4H-SiC in P63mc, C on Si's site next to Si on C's site, 4H polytype, charge +1, Cs symmetry, local vibrational mode: the highest of 5
functional: HSE06 at r²SCAN's lattice
remark: may lie within the host's longitudinal optical band
harmonic wavenumber (96-site cell, one k-point): 981 cm-1

amorphous In-Zn oxide (In:Zn = 2:1), In atom (neighbours O at 2.04, 2.05, 2.10, 2.13 and 2.22 Å; nearest metal In at 3.12 Å), defect-free, quenched sample 8
functional: LAK ΔSCF on r²SCAN geometries
remark: not checked against measurements; a learned potential made the glass
core-level In 3d binding-energy shift (relative to its element's mean in the defect-free film): 0.33 eV

corundum (aluminum(III) oxide), Au interstitial (Au<sub>i</sub>), in the most stable geometry along its diffusion pathway
functional: DFT (r2SCAN)
remark: not checked against measurements
lowest principal value of the elastic dipole (positive if it expands the crystal) (charge +1, Fermi level at the valence band top): 29.5 eV
middle principal value of the elastic dipole (positive if it expands the crystal) (charge +1, Fermi level at the valence band top): 34.0 eV
highest principal value of the elastic dipole (positive if it expands the crystal) (charge +1, Fermi level at the valence band top): 52.1 eV

interstitial Cl in amorphous In-Ga oxide (In:Ga = 1:2), mean over sites
functional: HISS
remark: a learned potential made the glass; not checked against measurements; a lower hop is often missed; one hop doesn't show how mobile it is
lowest single-hop barrier (charge -1, Cl moves to another place): 1.58 eV

zinc-blende cadmium monosulfide in F-43m, Ar interstitial (Ar<sub>i</sub>)
functional: r²SCAN with HSE06 band edges
remark: a lower state may be missing
only stable charge: 0.00 e

gaseous GaMe(OAc), name: (acetato)(methyl)gallium
functional: binary-encounter-Bethe (BEB) theory on G0W0 levels//ωB97X-D3(BJ)
remark: not checked against measurements
total electron-impact ionization cross section at 50 eV: 13.0 Å²
total electron-impact ionization cross section at 70 eV: 14.1 Å²
total electron-impact ionization cross section at 100 eV: 14.0 Å²
total electron-impact ionization cross section at 200 eV: 11.7 Å²
total electron-impact ionization cross section at 500 eV: 7.26 Å²
total electron-impact ionization cross section at 1000 eV: 4.55 Å²

amorphous indium-gallium oxide (1:5 In:Ga), In atom (bonded to 6 O; 3.60 Å from the defect) at interstitial H (charge -1; as H on metal; nearest metals Ga at 1.5 Å, In at 2.3 Å, Ga at 2.3 Å, Ga at 3.5 Å and Ga at 3.5 Å)
functional: DFT (r2SCAN)
remark: not checked against measurements; a learned potential made the glass; usually not the lowest form at this charge; includes a lasting rearrangement of the glass; without the cell's charged background, about 0.2 eV higher per unit of positive charge; with the core hole its sign may differ
initial-state In 1s binding-energy shift (relative to its element's mean in the defect-free film): -0.66 eV
initial-state In 1s binding-energy shift (relative to the same atom without the defect): -0.08 eV

hydroxyl-covered wurtzite-type ZnO(0001) bearing 5.6 bridge-bonded OH groups per square nanometer, surface Zn atom (bonded to 3 O, and to O of the adsorbate; 1.2 Å below the adsorbate-free surface's top heavy atom) beside the adsorbed product of the step O-InMe(dmp)* + H2O → O-In(OH)(dmp)* + CH4 (earlier: InMe2(dmp) binds at O-H and loses Me as CH4; dmp = 3-dimethylaminopropyl), areal coverage of 0.92 per square nanometer
functional: r²SCAN on r²SCAN+rVV10 geometries
remark: the slab has an unscreened polarization field; the product may have lower forms
Bader charge of Zn (ground state): 1.31 e
Bader charge of Zn (with the core hole, counting its charge): 1.89 e

WO<sub>3</sub>(C<sub>6</sub>H<sub>5</sub>O<sub>3</sub>)(OH)²⁻ (aq), distorted octahedral, singlet, ligand bound by 1 carbonyl O and 1 phenolic O; ligand, in any protonation state: maltolate
functional: B3LYP-D4/C-PCM with no outer waters
highest harmonic wavenumber: 3821 cm-1

bare Ru(10-10), ordered monolayer of the amine C12H27N (R-NH2 → RNH2*, R = dodecyl), 3.49 molecules per nm², 2 per cell
functional: rev-vdW-DF2
remark: this kind of calculation missed its lab check
monolayer thickness (from the uncoated surface's top atom to the molecules', not counting H): 11.2 Å

h-BN in P63/mmc, C on B's site next to C on N's site, at the measured lattice, charge +1, spin 1/2, about C2v symmetry, nucleus: B with 3 N at 1.43 to 1.51 Å, 2.85 Å from the atom with the most spin, mean of 2 alike
functional: DD-PBE0 on HSE06 geometries
isotropic ¹¹B hyperfine coupling a: -3.01 MHz
axial ¹¹B hyperfine coupling b (A∥ = a + 2b): -0.36 MHz
quadrupole coupling eQVzz/h of ¹¹B: 3.61 MHz
net spin on the atom (in its Voronoi cell): 0.005 electrons

amorphous InGaZnO4 (cooled at 270 K/ps), In atom (neighbours O at 2.04, 2.07, 2.10, 2.19 and 2.45 Å; nearest metal Zn at 2.87 Å; 6.17 Å from the defect) at an O vacancy holding one H (charge 0; as H on metal; the missing O was bonded to 2 In and 1 Zn; nearest metals In at 2.0 Å, Zn at 2.1 Å, In at 2.6 Å, Ga at 3.2 Å and Ga at 3.3 Å)
functional: LAK on r²SCAN geometries
remark: a learned potential made the glass; it may ionize in a larger cell; this form is never the stable one in HSE06
net s spin on the atom (in its PAW sphere): 0.006 electrons
net p spin on the atom (in its PAW sphere): 0.002 electrons
net d spin on the atom (in its PAW sphere): 0.000 electrons

W(CH<sub>3</sub>)<sub>6</sub> on Si-terminated tetragonal WSi<sub>2</sub>(112) in the presence of preadsorbed chlorine (6.4 × 10¹⁴ atoms/cm²), surface cell area 1.24 nm²
functional: r²SCAN+rVV10//rev-vdW-DF2
remark: the layer has a lower arrangement that the search missed; may include a further rebuilding of the surface; a rough estimate, and no saddle; the path's top lies elsewhere
energy to press the molecule through the layer, relative to the gas: 1.72 eV

baddeleyite-type hafnium(IV) oxide, pair made of a Mg-on-Hf substitution and a Sn-on-Hf substitution (MgHf–SnHf), defect charge -1, electron spin 1/2, point symmetry ~C1
functional: DD-PBE0 on HSE06 geometries
remark: this charge is never the stable one
net spin on all the Hf atoms: -0.02 electrons
net spin on all the Mg atoms: 0.00 electrons
net spin on all the O atoms: 1.03 electrons
net spin on all the Sn atoms: -0.01 electrons

clean (10-10) facet of GaN, ordered monolayer of the phosphonic acid C4H11O3P (R-PO(OH)2 → RPO3H* + H*, R = butyl, H* on a surface anion), 3.04 molecules/nm², 1 per cell
functional: BEEF-vdW on rev-vdW-DF2 geometries
remark: not checked against measurements; protons moved, so the layer isn't quite the equation's product
reaction energy per molecule (from the uncoated surface and the gas, negative if favourable): -5.05 eV

the reaction Si2H6* → SiH3SiH2* + H* on Si-terminated NbSi2(10-12) precovered with 6.5 Br per nm², 1.53 nm² cell
functional: RPBE//rev-vdW-DF2
remark: not checked against measurements; the surface itself rearranges; an adsorbed state may be short-lived; the layer rearranges into a higher form than its reference, and a lower one may exist
reaction energy (each species adsorbed separately): 0.25 eV

Mo(C<sub>6</sub>H<sub>6</sub>)<sub>2</sub>* → Mo(C<sub>6</sub>H<sub>6</sub>)* + C<sub>6</sub>H<sub>6</sub>* on Mo(110) precovered with 4.6 O atoms/nm², surface cell area 1.75 nm²
functional: harmonic transition-state theory on rev-vdW-DF2
remark: this method missed its lab check on clean surfaces' barriers; the path may rise further; any barrier to entering the layer is left out; only an estimate, as no saddle converged; may be too fast, as any rise to the separated fragments isn't counted
log10 of the reaction probability per collision from the gas (300 °C, if the layer doesn't block it): 0.0

zircon-type ZrSiO<sub>4</sub>, pair made of a vacant O site and a vacant O site (VO–VO), charge -1, spin 1/2, about C2 symmetry, nucleus: O with 1 Si at 1.62 Å and 2 Zr at 2.13 to 2.26 Å, 3.96 Å from the atom with the most spin, mean of 2 alike
functional: PBEsol on HSE06 geometries
remark: this charge is never the stable one; the sign means little, as η is near 1
quadrupole coupling eQVzz/h of ¹⁷O: -2.45 MHz

bulk Ge (Fd-3m) containing Ti_Ge defects at a site fraction of 0.781% (3.4×10²⁰ cm⁻³), periodically repeated neutral dopants, lattice constants fixed at the undoped r2SCAN values, no SOC, L-point conduction band edge
functional: HSE06 on r²SCAN geometries
remark: not checked against measurements
energy of the conduction valley at Γ relative to the band edge (undoped host): -0.041 eV
change on doping in the energy of the conduction valley at Γ relative to the band edge: 0.008 eV
energy of the conduction valley at 0.81 of the way from Γ to X relative to the band edge (undoped host): 0.322 eV
change on doping in the energy of the conduction valley at 0.81 of the way from Γ to X relative to the band edge: -0.180 eV

gas-phase ligand exchange SiH(N(CH3)2)3 + Al(CH3)3 → SiH(CH3)(N(CH3)2)2 + Al(N(CH3)2)(CH3)2
functional: ωB97M-V//ωB97X-D3(BJ)
remark: not checked against measurements; a lower saddle may exist
activation enthalpy at 298 K (from separated reactants, singlet path): 29.8 kJ/mol

α-cristobalite SiO<sub>2</sub>(101) in reconstructed form, with surface NH<sub>2</sub>, after adsorption of 0.6 HF per nm², removal of one surface atom as H2O(g), 1.63 nm² surface cell
functional: r²SCAN+rVV10
remark: not checked against measurements; an upper bound; the surface is metastable, as it has a lower form
removal energy (at the easiest site found, with any ligands taken from the surface): 4.28 eV

bare m-ZrO<sub>2</sub>(-111) surface, C atom (bonded to 3 H and Al; one of 2 alike) of intact adsorbed AlMe2(OiPr), areal coverage of 0.75 per square nanometer
functional: r²SCAN on r²SCAN+rVV10 geometries
Bader charge of C (ground state): -0.79 e
Bader charge of C (with the core hole, counting its charge): -1.39 e
adsorbate's gain of Bader electrons with the core hole (which overstates the charge transfer): 0.13

Cr-doped wurtzite GaN with Cr on 8.33% of cation sites, zero stress, one Ga<sub>44</sub>Cr<sub>4</sub>N<sub>48</sub> SQS supercell, coherent switching path through the planar layered-hexagonal structure
functional: HSE06 on r²SCAN+rVV10 geometries
computed band gap (at the transition state): 2.48 eV

cleavage of the Ge–O bond by HF in water for the Ge(OH)<sub>3</sub>-OSiH<sub>3</sub> cluster model of oxidized SiGe, with 2 extra explicit water molecules and 1 M etchant, via an associative route
functional: LC-ωPBE-D3(BJ)/SMD//B3LYP-D4
remark: this method missed its lab check; in ωB97M-V/SMD it lies below a neighboring minimum, so is no barrier from that side
Gibbs energy of the second transition state relative to the separated reactants (H transfer, 25 °C): 27.0 kJ/mol

β-Si<sub>3</sub>N<sub>4</sub>(10-10) surface with 4.5 NH<sub>2</sub> groups and 4.5 NH groups per nm², etch step (*N)Si(OH)3 + H2O(g) → *NH + Si(OH)4(g) (H2O breaking the last Si-N back bond; once the site has reacted with 2 H2O; the site also has a dative bond to *NH2), 1.32 nm² surface cell
functional: rev-vdW-DF2//r²SCAN+rVV10
remark: not checked against measurements
adsorption energy before reaction (negative if bound): -0.71 eV
reaction energy (from the separated reactants to the separated products): -0.18 eV
reaction energy (from the separated reactants to the adsorbed products, before desorption): -1.54 eV
desorption energy of the gaseous product: 1.36 eV

gaseous ScCp2H, name: bis(cyclopentadienyl)hydridoscandium
functional: B2GP-PLYP-D3(BJ)//ωB97X-D3(BJ)
remark: not checked against measurements
vertical ionization energy: 8.38 eV
adiabatic ionization energy (the cation is rearranged): 7.02 eV
adiabatic electron affinity: 0.18 eV
anion vertical detachment energy: 0.22 eV

orthorhombic iridium monosilicide (IrSi) in Pnma, Mg-on-Ir substitution (MgIr), rich limits from the elemental reference phases or the onset of spontaneous vacancy formation, neglecting secondary compound phases
functional: optB86b-vdW on r²SCAN geometries
remark: not checked against measurements
solution energy (Ir-rich, Mg from bulk Mg): 0.54 eV
solution energy (Si-rich, Mg from bulk Mg): -0.76 eV

trigonal tantalum heminitride (Ta<sub>2</sub>N) in P-31m, Be-on-N substitution (BeN), most stable of the symmetry-inequivalent sites, chemical-potential limits from the pure elements or the onset of spontaneous vacancies, other compounds neglected
functional: optB86b-vdW on r²SCAN geometries
remark: not checked against measurements
solution energy (Ta-rich, Be from bulk Be): 0.90 eV
solution energy (N-rich, Be from bulk Be): 4.00 eV

aluminium nitride (AlN), pair made of a B-on-Al substitution and an Y-on-Al substitution (BAl–YAl), charge +1, Cs symmetry, local vibrational mode: the highest of 2, mainly a stretch of N-B
functional: PBEsol at r²SCAN's lattice
harmonic wavenumber: 1091 cm-1

acetylacetone (enol) adsorbed on bare WC(0001), ending in W, associative (non-dissociative) adsorption at 1.14 nm⁻²
functional: vdW-DF2
remark: the same calculation in r2SCAN+rVV10 missed its lab check
adsorption energy (negative if bound): -1.20 eV

Si(100)-(2×1)-H phase with all dimers doubly occupied as H–Si–Si–H, band of the antisymmetric Si-C stretch of CH3 bonded to Si (mixed with the rock of CH3 bonded to Si; 2 modes per cell) at the reacting site after the step Si-H* + SiMe3(NMe2) → Si-SiMe3* + HNMe2, cell area 1.2 nm²
functional: rev-vdW-DF2
remark: not checked against measurements; the product may have lower forms
infrared intensity (per cell, field normal to the surface): 0.7 km/mol

aqueous [Zr(C<sub>5</sub>H<sub>8</sub>NO<sub>2</sub>)(OH)<sub>3</sub>(H<sub>2</sub>O)] complex, octahedral, singlet, ligand bound by 1 amine N and 1 carboxyl O; ligand, in any protonation state: L-prolinate
functional: B3LYP-D4/C-PCM with 12 explicit outer waters
mean bond length from Zr to the ligand's carboxyl O: 2.213 Å
mean bond length from Zr to the ligand's amine N: 2.409 Å
mean bond length from Zr to hydroxide: 2.005 Å
mean bond length from Zr to water: 2.285 Å
number of hydrogen bonds donated to the outer waters: 5
number of hydrogen bonds accepted from the outer waters: 5